DFT results

At the r2SCAN meta-GGA level, beryllium diffusing by the vacancy mechanism in MoP (P-6m2) (on P's site, paired with a vacancy of P) (remark: this method missed its lab check) shows an activation energy for diffusion with a frozen-in vacancy concentration of 2.13 eV.
According to optB86b-vdW on r2SCAN geometries, vacancy-assisted diffusion of substitutional iron on titanium sites in Ti2CN (I41/amd) (an ordered alloy) (remark: the same calculation in r2SCAN missed its lab check) has an activation energy for diffusion with a frozen-in vacancy concentration of 3.44 eV.
According to r2SCAN meta-GGA, tungsten diffusing by the vacancy mechanism in Ru2Al3 (I4/mmm) (on Al's site, paired with a vacancy of Al) (remark: this method missed its lab check) has an activation energy for diffusion with a frozen-in vacancy concentration of 1.49 eV.
At the r2SCAN meta-GGA level, beryllium diffusing by the vacancy mechanism in TiSi (Pnma) (on Si's site, paired with a vacancy of Si, axes b < c < a) (remark: this method missed its lab check) shows an activation energy for diffusion with a frozen-in vacancy concentration of 2.90 eV.
At the optB86b-vdW on r2SCAN geometries level, aluminum diffusing by the vacancy mechanism in TaN (P-62m) (on Ta's site, paired with a vacancy of Ta) (remark: the same calculation in r2SCAN missed its lab check; may not be converged with the cell's size) shows an activation energy for diffusion with a frozen-in vacancy concentration of 4.02 eV.
At the r2SCAN meta-GGA level, zinc diffusing by the vacancy mechanism in RuTi (Pm-3m) (on Ti's site, paired with a vacancy of Ti) (remark: this method missed its lab check; may not be converged with the cell's size; an upper bound) shows an activation energy for diffusion with a frozen-in vacancy concentration of 2.93 eV.
According to r2SCAN meta-GGA, tin diffusing by the vacancy mechanism in MoC (P-6m2) (on C's site, paired with a vacancy of C) (remark: this method missed its lab check; an upper bound) has an activation energy for diffusion with a frozen-in vacancy concentration of 2.63 eV.
At the PBEsol on r2SCAN geometries level, Ni migration by the vacancy mechanism in IrAl (Pm-3m) (on Ir's site, paired with a vacancy of Ir) (remark: the same calculation in r2SCAN missed its lab check; may not be converged with the cell's size; an upper bound) shows an activation energy for diffusion with a frozen-in vacancy concentration of 4.55 eV.